Simulation summary

Within DFT (PBEsol), W substituting for Mo (next to 2 Mo and 6 Ta) in Ta5Mo3 (Pmm2) (1 in 12) is found to have a substitution energy of 0.17 eV.
Within r²SCAN+rVV10, the point defect Sn_Nb in rhombohedral CrNbCN (R3m) (site fraction 1/7) is found to have a substitution energy of 4.90 eV.
Sc substituting for Ti in TiAg4 (C2/m) (1 in 6) was studied in DFT (r2SCAN), where its substitution energy equals -1.41 eV.
The point defect Cd_Al in trigonal Co2AlSi2 (P-3m1) (site fraction 1/9) was studied in DFT (r2SCAN), where its substitution energy equals 2.59 eV.
Zn substituting for Mg in Mg2CuAlSe4 (I-42m) (1 in 8) was studied in PET-MAD-S 1.6 (machine-learned potential), where its substitution energy equals 1.20 eV.
Within optPBE-vdW, the point defect As_Te (site 5 of 5) in trigonal ordered Hf0.2Ti0.8Te2 (P-3m1) (site fraction 1/30) (remark: doubtful: it includes the strain energy of another functional's geometry) is found to have a substitution energy of 0.66 eV.
Within DFT (PBEsol), the point defect Bi_Te (next to 4 Cd) in monoclinic PbCd3Se2Te2 (Cm) (site fraction 1/8) is found to have a substitution energy of 1.52 eV.
Within hybrid DFT (HSE06), the point defect Sc_Te in monoclinic TeO2 (C2/c) (site fraction 1/8) (remark: doubtful: it includes the strain energy of another functional's geometry) is found to have a substitution energy of -4.00 eV.
Sn substituting for P (site 2 of 2) in Al2NP (P3m1) (1 in 8) was studied in DFT (r2SCAN) (remark: doubtful), where its substitution energy equals 3.41 eV.
The point defect Sn_Al in orthorhombic ordered Hf1.5Ti1.5Al (Pmmm) (site fraction 1/8) was studied in hybrid DFT (HSE06) (remark: doubtful: it includes the strain energy of another functional's geometry), where its substitution energy equals -0.06 eV.
Within MACE-MPA-0 (machine-learned potential), the point defect Se_Cl (1-fold site) in diaboleite (H4Pb2CuO4Cl2) (site fraction 1/4) is found to have a substitution energy of 2.09 eV.
Within r²SCAN+SOC, the point defect Y_Ti in tetragonal Ti2Ag (I4/mmm) (site fraction 1/18) is found to have a substitution energy of 0.76 eV.
Au substituting for Rh in V7Rh (Im-3m) (1 in 4) was studied in DFT (r2SCAN), where its substitution energy equals 1.24 eV.
The point defect Pb_Ga in cubic Co7Ga (Fm-3m) (site fraction 1/4) was studied in r²SCAN+rVV10, where its substitution energy equals 2.71 eV.
Within PET-OMat-S (machine-learned potential), the point defect Y_Th (8-fold site) in hexagonal Th5Pb3 (P6_3/mcm) (site fraction 1/20) is found to have a substitution energy of -0.37 eV.
Within TM, the point defect Bi_Sb (site 1 of 3) in trigonal SbTe (P-3m1) (site fraction 1/24) (remark: doubtful: it includes the strain energy of another functional's geometry) is found to have a substitution energy of -0.29 eV.
The point defect Sr_Ba in cubic Ba2ZnSn (Fm-3m) (site fraction 1/16) was studied in DFT (LDA) (remark: doubtful: it includes the strain energy of another functional's geometry), where its substitution energy equals -0.08 eV.
Within hybrid DFT (HSE06), Cd substituting for In in Cs2KInCl6 (Fm-3m) (1 in 4) is found to have a substitution energy of 3.11 eV.
Within r²SCAN+SOC, Y substituting for Sr in BaSrAg2Te2F2 (P4mm) (1 in 4) (remark: doubtful: it includes the strain energy of another functional's geometry) is found to have a substitution energy of 1.91 eV.
Within PET-OMat-S+D3(BJ) (machine-learned potential), Be substituting for B in In2AlBSb4 (Pmm2) (1 in 4) is found to have a substitution energy of -1.34 eV.
Within r²SCAN+SOC, the point defect Nb_Zr in hexagonal Sc3Zr (P-6m2) (site fraction 1/9) (remark: doubtful: it includes the strain energy of another functional's geometry) is found to have a substitution energy of 0.51 eV.
Ga substituting for Sn in Ca3Pd4Sn2 (C2/m) (1 in 8) was studied in DFT (r2SCAN), where its substitution energy equals 0.10 eV.
Within DFT (r2SCAN), the point defect Mg_In (4-fold site) in rhombohedral In2Ga2N3As (R3m) (site fraction 1/8) (remark: doubtful) is found to have a substitution energy of -1.67 eV.
Sn substituting for Tl in Rb2NaTlF6 (Fm-3m) (1 in 4) was studied in hybrid DFT (HSE06) (remark: doubtful: it includes the strain energy of another functional's geometry), where its substitution energy equals -1.60 eV.
Within DFT (LDA), the point defect N_Se (site 4 of 4) in trigonal Zr3S2Se4 (P3m1) (site fraction 1/16) (remark: doubtful: it includes the strain energy of another functional's geometry) is found to have a substitution energy of 0.57 eV.
Within WC, the point defect Fe_Co in orthorhombic CoAg4Al3 (Pmm2) (site fraction 1/4) (remark: doubtful: it includes the strain energy of another functional's geometry) is found to have a substitution energy of 0.31 eV.
The point defect Ba_Sr in cubic SrAu4Sn (F-43m) (site fraction 1/4) was studied in DFT (PBEsol), where its substitution energy equals 0.24 eV.
The point defect As_Ti in orthorhombic perovskite BaTiO3 (site fraction 1/6) was studied in MACE-MPA-0+D3(BJ) (machine-learned potential), where its substitution energy equals 6.20 eV.
The point defect Te_Sb (site 5 of 5) in triclinic In7P2Sb5 (P1) (site fraction 1/10) was studied in DFT (PBEsol) (remark: doubtful), where its substitution energy equals -0.05 eV.
The point defect Y_Ba in tetragonal Ba4BiSe2 (I4_1/amd) (site fraction 1/16) was studied in PET-OMAD-S (machine-learned potential), where its substitution energy equals 1.20 eV.
The point defect As_Te in cubic Au3NbTe4 (P-43m) (site fraction 1/16) was studied in hybrid DFT (HSE06) (remark: doubtful: it includes the strain energy of another functional's geometry), where its substitution energy equals 1.02 eV.
The point defect Sn_Ge (5-fold site) in orthorhombic Y2Cu4AlGe3 (C222) (site fraction 1/9) was studied in PET-MAD-S 1.6 (machine-learned potential), where its substitution energy equals 0.67 eV.